Calculated properties

compound, case, theory, Wiberg index of the scissile In–Sb bond to the leaving group, IAO partial charge of the central In [e], charge of the departing Sb atom in the intrinsic atomic orbital basis [e]
intermediate in aqueous H2O2 oxidation of the In-Sb bond in the InCl2(H2O)-SbH2 InSb cluster model, "3 further explicit waters, etchant at 1 mol/L, multistep oxidation; at this point: with the bond whole and a new group other than water on the metal", ωB97M-V/SMD//B3LYP-D4, 0.99, 0.91, 0.15